r2SCAN+rVV10 with HSE06 band edges predicts that InOBr/GeS bilayer (remark: this method failed a lab check: barrier for holes) has a hole barrier from the lower sheet into the upper of 2.47 eV.